DFT results

crystal  symmetry  theory  result
AlPdPt<sub>2</sub>  No. 127  r²SCAN  CIE L* 80; colour parameter a* -1; CIELAB b* (+ yellow, − blue) 2; metric chroma C*<sub>ab</sub> 2
UK<sub>3</sub>Br<sub>6</sub>  No. 14  r2SCAN+U  volume per atom 38 Å³ per atom
MgNaSbCl<sub>6</sub>  No. 163  r2SCAN+rVV10  electron effective mass in the ab plane 1.1 mₑ; c-axis electron effective mass 10 mₑ
SnLa<sub>4</sub>Ge  No. 11  r²SCAN  elastic modulus c<sub>11</sub> 67.1 GPa; elastic modulus c<sub>12</sub> 22.2 GPa; elastic modulus c<sub>13</sub> 31.7 GPa; elastic modulus c<sub>22</sub> 78.6 GPa; elastic modulus c<sub>23</sub> 35.3 GPa; elastic modulus c<sub>33</sub> 96.1 GPa